{"formula": "Sc3TaO7", "sg": "C2221", "xc": "r2SCAN meta-GGA", "net spin moment [μB per atom]": 0.00}
{"formula": "Cu2GaS3", "sg": "Imm2", "xc": "r2SCAN meta-GGA", "net spin moment [μB per atom]": 0.00}
{"formula": "CaYAlGeO6", "sg": "Pc", "xc": "r2SCAN meta-GGA", "ρ_calc [g/cm3]": 5.25, "cohesion energy [eV/atom]": 6.13}
{"formula": "Rb2Hf4Zr2C3O6", "sg": "P21/c", "xc": "r2SCAN meta-GGA", "formation energy from the elements [eV/atom]": -2.33}
{"formula": "Rb4La4Ta7ReO28", "sg": "P1", "xc": "r²SCANh", "calculated electronic band gap [eV]": 1.31}
{"formula": "CaSnO3 (calcium tin oxide)", "sg": "Pnma", "case": "(001) surface plane", "xc": "r2SCAN meta-GGA", "surface energy [J m-2]": 1.39}
{"formula": "Hf2O2SeS", "sg": "P21", "case": "N(O)", "xc": "r²SCAN, against HSE06's band edges", "EA − EV [eV]": 0.71, "energy separation between the deepest defect level and the nearest band edge [eV]": 0.71, "photon energy at the acceptor emission maximum [eV]": 2.41, "classical capture barrier height in the configuration coordinate diagram [eV]": 2.81}
{"formula": "NdAgCl4", "sg": "P3", "xc": "r²SCAN+rVV10", "atomic volume [Å3/atom]": 22.5}
{"formula": "LiCaZnSiC6", "sg": "P3m1", "xc": "r2SCAN meta-GGA", "ρ_calc [g/cm3]": 2.75, "ΔE vs. competing phases [meV atom⁻¹]": 20, "cohesion energy [eV/atom]": 5.71, "density of states at the Fermi energy [per eV per atom]": 0.18}
{"formula": "Cu5V12O30", "sg": "C2/m", "xc": "r2SCAN meta-GGA", "remark": "the magnetic order is undecided", "net spin moment [μB per atom]": 0.11}
{"formula": "Ti2CrC3(10-14) surface", "sg": "P63/mmc", "xc": "r2SCAN meta-GGA", "work function φ [eV]": 4.21}
{"formula": "Mo3GaSi5(001) surface", "sg": "C2", "xc": "r2SCAN meta-GGA", "surface energy [J m-2]": 2.12}